First-principles data

orthorhombic AuIrCa in Imma, #74; hybrid DFT (HSE06) (remark: doubtful: the k-mesh, or the interpolation on it, may be too coarse); near-Fermi-level density of states (DOS, window half-width ≈ 0.2 eV) 0.532 states/eV per atom
cubic Fe7Mn in Fm-3m, #225; PBEsol+SOC; near-Fermi-level density of states (DOS, window half-width ≈ 0.2 eV) 1.260 states/eV per atom; max. atomic spin moment ms 3.021 μB; largest orbital moment magnitude on any atom 0.067 μB
hexagonal ScTi2N in P63/mmc, #194; DFT (r2SCAN); near-Fermi-level density of states (DOS, window half-width ≈ 0.2 eV) 1.026 states/eV per atom
NdIrP in I41md; DFT (PBEsol); near-Fermi-level density of states (DOS, window half-width ≈ 0.2 eV) 2.054 states/eV per atom; spin polarisation in the vicinity of the Fermi level 72.81 %; max. atomic spin moment ms 2.942 μB
tetragonal Ni2PdLu3 in P4/mmm, #123, fixed Sc3PdNi2 cell; LDA (VWN); near-Fermi-level density of states (DOS, window half-width ≈ 0.2 eV) 0.540 states/eV per atom
Sr2Pd3ZnGe4 in P-4m2, -1% uniaxial strain along [001]; WC; near-Fermi-level density of states (DOS, window half-width ≈ 0.2 eV) 0.441 states/eV per atom
Au3Cu in Pm-3m; hybrid DFT (HSE06) (remark: doubtful); near-Fermi-level density of states (DOS, window half-width ≈ 0.2 eV) 0.286 states/eV per atom
rhombohedral MnAgS2 in R3m, #160, fixed AgMnSe2 cell; DFT (PBEsol); near-Fermi-level density of states (DOS, window half-width ≈ 0.2 eV) 0.433 states/eV per atom; average vF 2.842 10⁵ m/s; spin polarisation in the vicinity of the Fermi level 96.10 %; max. atomic spin moment ms 3.787 μB; magnetocrystalline anisotropy energy E_MCA (positive favors an easy axis) 0.006 meV atom⁻¹; uniaxial magnetocrystalline anisotropy constant Ku (positive for easy axis) 0.047 MJ/m³
cubic SnAg4Sc in F-43m, #216; DFT (r2SCAN); near-Fermi-level density of states (DOS, window half-width ≈ 0.2 eV) 0.682 states/eV per atom
SrAuSn2 in Cmcm, -1% uniaxial strain along [100]; DFT (r2SCAN); near-Fermi-level density of states (DOS, window half-width ≈ 0.2 eV) 0.317 states/eV per atom; E_strained − E_unstrained 0.436 meV atom⁻¹; uniaxial stress σ (positive in tension) -0.419 GPa
Fe2Rh5Pt in I4/mmm; MS-PBEl; near-Fermi-level density of states (DOS, window half-width ≈ 0.2 eV) 0.714 states/eV per atom; spin polarisation in the vicinity of the Fermi level 12.11 %; max. atomic spin moment ms 3.245 μB
BaYPdNiO5 in P4mm, at 2.5 GPa; DFT (r2SCAN); near-Fermi-level density of states (DOS, window half-width ≈ 0.2 eV) 0.270 states/eV per atom
rhombohedral RuFeK2O6 in R3m, #160, -1.5% [0001] uniaxial strain; OFR2; near-Fermi-level density of states (DOS, window half-width ≈ 0.2 eV) 0.271 states/eV per atom; spin polarisation in the vicinity of the Fermi level -12.03 %; max. atomic spin moment ms 1.355 μB
tetragonal ordered Mo3Sn0.5Ge0.5 in P4/mmm, #123; hybrid DFT (HSE06); near-Fermi-level density of states (DOS, window half-width ≈ 0.2 eV) 0.674 states/eV per atom
hexagonal GaNiTi4N2 in P-6m2, #187, -1.5% [1-100] uniaxial strain; mTASK; near-Fermi-level density of states (DOS, window half-width ≈ 0.2 eV) 0.566 states/eV per atom
Ti2ZrCo3 in P4/mmm, on the lattice of Hf2ZrCo3; vdW-DF-cx; near-Fermi-level density of states (DOS, window half-width ≈ 0.2 eV) 1.156 states/eV per atom; spin polarisation in the vicinity of the Fermi level -13.29 %; max. atomic spin moment ms 0.758 μB
trigonal PtTaS3Se in P3m1, #156; rVV10; near-Fermi-level density of states (DOS, window half-width ≈ 0.2 eV) 0.383 states/eV per atom; Hill-averaged shear modulus GH 28.39 GPa; isotropic Young's modulus in the Voigt–Reuss–Hill (VRH) scheme 71.09 GPa; elastic stiffness coefficient c11 152.3 GPa; elastic stiffness coefficient c12 42.80 GPa; elastic stiffness coefficient c13 21.96 GPa
trigonal SnCdS in P3m1, #156, -1.2% (0001) biaxial strain; HSE12s; near-Fermi-level density of states (DOS, window half-width ≈ 0.2 eV) 0.286 states/eV per atom; average vF 8.302 10⁵ m/s
Nb5CN4 in R-3m, at 20 GPa; DFT (PBEsol); near-Fermi-level density of states (DOS, window half-width ≈ 0.2 eV) 0.408 states/eV per atom
orthorhombic RhLi2Cs2O4 in Immm, #71; DFT (PBEsol); near-Fermi-level density of states (DOS, window half-width ≈ 0.2 eV) 0.405 states/eV per atom; spin polarisation in the vicinity of the Fermi level -88.73 %; max. atomic spin moment ms 0.534 μB
Ni3CdAl2 in P4/mmm; SG4; near-Fermi-level density of states (DOS, window half-width ≈ 0.2 eV) 0.478 states/eV per atom
orthorhombic Pt2Cr in Immm, #71; hybrid DFT (HSE06) (remark: not the ground state; doubtful); near-Fermi-level density of states (DOS, window half-width ≈ 0.2 eV) 0.503 states/eV per atom; average vF 5.633 10⁵ m/s
Nb2Se3 in P21/m; GFN1-xTB (tight binding); near-Fermi-level density of states (DOS, window half-width ≈ 0.2 eV) 0.997 states/eV per atom
B2 FeSi; DFT (LDA) (remark: doubtful); near-Fermi-level density of states (DOS, window half-width ≈ 0.2 eV) 0.311 states/eV per atom; average vF 1.681 10⁵ m/s